the (001) Ru₃Cr surface (Pmmn) (film 4.6 angstroms in thickness) was studied in HSE (remark: doubtful: it includes the strain energy of another functional's geometry), where its surface energy equals 2.84 J m-2. Within MS1, the (001) InSc₂N surface (Cmcm) (film 6.7 angstroms in thickness) (remark: doubtful: it includes the strain energy of another functional's geometry) is found to have a surface energy of 1.05 J m-2. the (112̄0) CuLuSi surface (P6₃/mmc) (film 8.1 angstroms in thickness) was studied in r2SCAN+SOC (remark: doubtful: it includes the strain energy of another functional's geometry), where its surface energy equals 1.81 J m-2. Within Stillinger-Weber (force field), the (100) Hg₃STe₂ surface (Cmc2₁) (film 6.7 angstroms in thickness) is found to have a surface energy of 0.45 J m-2.